Calculated properties

At the HSE06 level, O-deficient site (V_O) with 2 H added, close to the a-La2O3/a-SiO2 interface (1.6 Å into the amorphous SiO2 from interface 1) (remark: one site in one model; the defect moves or rebonds away from this site; the passivant doesn't stay bonded at the defect; its depth differs with its charge; not checked against measurements) shows an energy released on binding 2 free H atoms at constant charge +2 of 4.77 eV.
At the r2SCAN level, an O vacancy with added 2 H near the interface of HfO2/SiO2 on Si(001) (0.1 Å into the amorphous SiO2 from interface 1, the upper (001) face of Si against SiO2) (remark: one site in one model; not checked against measurements) shows an energy released on binding 2 free H atoms at constant charge 0 of 4.79 eV, an E_b(2 H), free-atom reference, positive if bound, E_F at E_V(Si) of 4.79 eV, an E_b(2 H), free-atom reference, positive if bound, E_F = E_VBM + E_g/2 of Si of 4.79 eV and an E_bind (positive = bound) referenced to 2 H atoms in vacuum, E_F = E_C of Si of 4.79 eV.
At the HISS level, a normal Ge–Ge bond plus 2 extra H atoms near the interface of GeO2 with Ge(001) (model 2) (0.0 Å into the Ge from interface 1) (remark: one site in one model; the passivant doesn't stay bonded at the defect; not checked against measurements) shows an E_b(2 H), free-atom reference, positive if bound, E_F at E_V(Ge) of 4.80 eV.